Computed values

Crystal  Symmetry  System  Method  Remark  Result
In2AgPt3  P4/mmm, #123  -  WC  -  density of states within about 0.2 eV of the Fermi level 0.412 states/eV per atom
BiSnCu  R-3m, #166  pressure: 6 GPa  HLE17  doubtful  density of states within about 0.2 eV of the Fermi level 0.363 states/eV per atom
NbTi2SSe5  P3m1  +1% biaxial strain in the (0001) plane  rev-vdW-DF2  -  density of states within about 0.2 eV of the Fermi level 0.455 states/eV per atom; energy relative to the unstrained cell 1.812 meV/atom; mean in-plane stress, positive in tension 1.383 GPa
Sn3Ni2  P-3m1, #164  -  HSE06  -  density of states within about 0.2 eV of the Fermi level 0.383 states/eV per atom
PtRh3Ca2  R-3m, #166  pressure: 2.5 GPa  LDA  -  density of states within about 0.2 eV of the Fermi level 0.766 states/eV per atom
AlW6Mo  R-3m, #166  -  r2SCAN+SOC  -  density of states within about 0.2 eV of the Fermi level 0.495 states/eV per atom
MoNb2TaAs4  Pmm2, #25  -  r2SCAN  doubtful: the average over energy may be far from the value at the Fermi level itself, and can even change the other way  density of states within about 0.2 eV of the Fermi level 0.349 states/eV per atom
HfPd2Ge2  I4/mmm, #139  at the lattice parameters of Co2HfGe2  LDA  -  density of states within about 0.2 eV of the Fermi level 0.468 states/eV per atom
In4AlPBi4  Imm2  -  PBEsol  -  density of states within about 0.2 eV of the Fermi level 0.094 states/eV per atom
Cu7Cr  Fm-3m, #225  -  HSE06  -  density of states within about 0.2 eV of the Fermi level 0.251 states/eV per atom; spin polarisation near the Fermi level -36.79 %; shear modulus (Hill average) 48.56 GPa; Young's modulus (Hill average) 127.9 GPa; elastic constant C11 148.0 GPa; elastic constant C12 100.4 GPa
In3Co2Mn  P4/mmm, #123  -  PBEsol  -  density of states within about 0.2 eV of the Fermi level 0.604 states/eV per atom; spin polarisation near the Fermi level -20.92 %; largest spin moment on one atom 3.010 μB; magnetocrystalline anisotropy (positive for an easy axis) 0.091 meV/atom; magnetocrystalline anisotropy per volume (positive for an easy axis) 0.960 MJ/m³; orbital moment of the most magnetic element 0.027 μB
Mg2Ge3  C2/m, #12  -  r2SCAN  doubtful  density of states within about 0.2 eV of the Fermi level 0.311 states/eV per atom
Al4IrNiLu2  Amm2, #38  (010) in-plane biaxial strain of +1.5%  PBEsol  -  density of states within about 0.2 eV of the Fermi level 0.524 states/eV per atom; energy relative to the unstrained cell 3.523 meV/atom; mean in-plane stress, positive in tension 2.165 GPa
CrAl  Pm-3m  -  r2SCAN  not the ground state  density of states within about 0.2 eV of the Fermi level 0.326 states/eV per atom; mean Fermi velocity 4.501 10⁵ m/s; spin polarisation near the Fermi level -57.00 %; shear modulus (Hill average) 102.6 GPa; Young's modulus (Hill average) 242.8 GPa; elastic constant C11 214.1 GPa
Ti2LaBaN5  P4/mmm, #123  -  LDA  -  density of states within about 0.2 eV of the Fermi level 0.617 states/eV per atom
SnZrS2Te2  P-3m1, #164  -  rev-vdW-DF2  -  density of states within about 0.2 eV of the Fermi level 0.235 states/eV per atom
TlZr5  Cmmm, #65  (010) in-plane biaxial strain of +1.6%  OFR2  -  density of states within about 0.2 eV of the Fermi level 1.210 states/eV per atom
Ca3Au2AgTl3  P-62m  +3% biaxial strain in the (0001) plane, other dimensions held  TM  doubtful  density of states within about 0.2 eV of the Fermi level 0.545 states/eV per atom
Zn4AuBa5  P4/mmm, #123  uniaxial ε_[100] = +1.5%, ε⊥ = 0  PBEsol  -  density of states within about 0.2 eV of the Fermi level 0.867 states/eV per atom; energy relative to the unstrained cell 1.070 meV/atom; uniaxial stress, positive in tension 0.632 GPa
β-Ni4Mo  -  (110) in-plane biaxial strain of +1%  PBEsol  -  density of states within about 0.2 eV of the Fermi level 1.046 states/eV per atom; energy relative to the unstrained cell 2.409 meV/atom; mean in-plane stress, positive in tension 3.474 GPa
Ti2NbTe6  C2/m, #12  -  rev-vdW-DF2  -  density of states within about 0.2 eV of the Fermi level 0.659 states/eV per atom
TaW6Ru  P4/mmm  -  HSE12s  -  density of states within about 0.2 eV of the Fermi level 0.536 states/eV per atom
Cd3Pt3Sc2Zr  Amm2, #38  -  r2SCAN+D3(BJ)  -  density of states within about 0.2 eV of the Fermi level 0.722 states/eV per atom
Mg4RuZn3  P4/mmm  -  BEEF-vdW  -  density of states within about 0.2 eV of the Fermi level 0.431 states/eV per atom